Simulation summary

We ran a mean-field microkinetic model on rev-vdW-DF2 (worse than guessing on published processes) on Mo growth on Mo(110) by thermal ALD, half-cycle A: Mo(CO)6, half-cycle B: NH3 (doses: 10 Pa for 2 s then 100 Pa for 10 s, with 5 s purges) (remark: this model missed its lab check; the model has no sink for the precursor's carbon, so any that stays limits growth; saturation is unsure, as dense layers rebuild the surface; no growth of Mo, with solid MoC favoured; that may be false, as this functional puts deposition too far uphill; not yet steady) and found that its net number of Mo atoms deposited per unit area per cycle at 100 °C is 0.069 atoms/nm².